First-principles data

r2SCAN meta-GGA run on TiS (P63/mmc) (remark: without LO-TO splitting) finished: ω_max(Γ) = 346 cm^-1
SevenNet-0 (machine-learned potential) run on Na2SeO (No. 187) finished: c11 = 24.11 GPa, c12 = 57.31 GPa, c13 = 16.88 GPa, c33 = 49.83 GPa, c44 = 10.18 GPa
TPSS run on GeBiSbTe4 (No. 160) (remark: doubtful: it includes the strain energy of another functional's geometry) finished: ΔH_f = 0.0 eV per atom
DFT-LDA run on MgScSe2I (No. 119) (remark: doubtful: it includes the strain energy of another functional's geometry) finished: ΔH_f = -1.3 eV per atom
GGA-PBEsol run on WNCl, sheet (remark: doubtful) finished: work function Φ = 5.3 eV
GGA-PBEsol run on In2PO5 (No. 2), -1.5% (001) biaxial strain, out-of-plane dimension fixed (remark: doubtful) finished: harmonic mean of the directional hole effective masses = 2.132 mₑ
GGA-PBE run on WTi3Se2Te6 (No. 156) finished: electronic DOS in a window of about ±0.4 eV centered on the Fermi energy = 0.561 states/eV per atom
GGA-PBEsol run on ordered Zr0.5Ti0.5O2 (No. 65) finished: unit-cell parameter a = 6.641 Å, unit-cell parameter b = 6.706 Å, c = 3.108 Å, mass density = 4.873 g/cm^3, average nearest-neighbour interatomic distance = 1.986 Å [measured: Zr0.5Ti0.5O2 (orthorhombic, Pbcn): density = 5.15 g/cm³ (theoretical density from unit cell)]
r2SCAN meta-GGA run on TiTaNbC3 (No. 107), -0.8% biaxial strain parallel to (001) finished: out-of-plane strain normal to (001) = 0.328 %
GGA-PBEsol run on TaWN2 (No. 156), +0.8% biaxial strain parallel to (0001) finished: electronic DOS in a window of about ±0.2 eV centered on the Fermi energy = 0.621 states/eV per atom, elastic strain energy = 1.415 meV/atom, mean in-plane stress σ_∥ (positive = tensile) = 2.151 GPa
PET-MAD-S 1.6 (machine-learned potential) run on CdMg3STe3 (No. 25) finished: bulk modulus B_0 = 41 GPa
r2SCAN meta-GGA run on ZrNbW2N4 (No. 25) finished: electronic DOS in a window of about ±0.2 eV centered on the Fermi energy = 0.239 states/eV per atom